Calculated properties

RPBE gives the (10-10) face of Eu-Cu-Al compound EuCu2Al3 [No. 191] a nitrogen adsorption energy calculated with the RPBE functional of -0.75 eV.

r²SCAN predicts that the (02-21) face of Ca-Au compound Ca13Au7 [No. 148] has a surface energy of 0.58 J/m².

r²SCAN gives the (21-31) face of Ni-Pt compound Ni3Pt4 [No. 146] a surface energy of 1.73 J/m².

r²SCAN+rVV10 predicts that the (10-10) face of iron aluminum germanide Fe3Al2Ge [No. 164] (spin-paired calculation) has an E_vac − EF of 4.92 eV.

HSE06 predicts that Cd3Se2S [No. 9] has a calculated Eg^dir of 1.64 eV, a bandgap calculated with spin–orbit coupling (SOC) of 1.54 eV, a ρ of 5.26 g/cc and a decomposition energy ΔEd (compound minus competing phases) of 4 meV/atom.

PBEsol predicts that Sr15Cu8MgIr8O48 [P1] has an enthalpy of formation of -1.64 eV per atom.

r²SCAN+rVV10 gives the rhodium cadmium arsenide RhCd12As23 [No. 1] a mean atomic volume of 24.5 A^3/atom.

HSE06 predicts that Ag16Ge7O20(PO4) [No. 1] has a calculated energy band gap of 0.00 eV.

r²SCAN gives the manganese iron germanide Mn2FeGe5 [No. 118] an average energy of a set of vacancies of 0.88 eV.

r²SCANh gives the barium cadmium beryllium oxide BaCd15Be8O24 [No. 1] a mean atomic volume of 12.2 A^3/atom.

r²SCAN predicts that a neutral O vacancy in lithium lead nickel oxide LiPb2NiO6 [No. 1] (in the oxygen-rich limit) has a defect formation enthalpy ΔHf of 1.60 eV.

r²SCAN predicts that the (0 1 1) face of gallium aluminum oxide GaAlO2 [No. 46] has a surface energy of 0.72 J/m².

r²SCAN predicts that the (0001) surface of TiPtAl [P63/mmc] has an E_vac − EF of 3.63 eV.

r²SCAN gives Ir4Ge [Cmmm] a shear modulus of 75 GPa and a Young's modulus of 204 GPa.

HSE06 gives Zn4Fe4Rh3SiO16 [P-1] a calculated energy band gap of 1.10 eV.

r²SCAN predicts that the calcium gallate(1 1 0) surface [No. 33] (remark: may be polar) has a surface energy of 1.31 J/m².

DD-r²SCANH with spin-orbit coupling predicts that kesterite Ag2ZnSiS4 has a lowest direct band-to-band transition energy minus band gap in DD-r2SCANH of 0.16 eV.

r²SCAN predicts that rock-salt lanthanum phosphide has a shear modulus of 48 GPa and a Young's modulus of 118 GPa.

r²SCAN+rVV10 gives the cesium palladium gold bromide Cs2PdAuBr6 [No. 139] a ρ of 5.76 g/cc, a decomposition energy ΔEd (compound minus competing phases) of 10 meV/atom, a cohesive energy Ec of 2.94 eV per atom and an electronic DOS g(EF) of 0.16 per eV per atom.

r²SCAN predicts that the barium magnesium oxide BaMgO2 [No. 152] has a magnetic moment of 0.00 μB/atom.

r²SCAN predicts that Na2Ba2Te2O9 [No. 194] has a ρ of 5.38 g/cc and a cohesive energy Ec of 4.36 eV per atom.

r²SCAN+rVV10 gives FeVTe2 [P3m1] an enthalpy of formation of -0.20 eV per atom.

r²SCAN predicts that the (001) surface of TiNbSbO6 [P-1] (remark: may be polar) has a surface energy of 1.45 J/m².

HSE06 gives In5P3Te3 [No. 8] a mean atomic volume of 30.1 A^3/atom.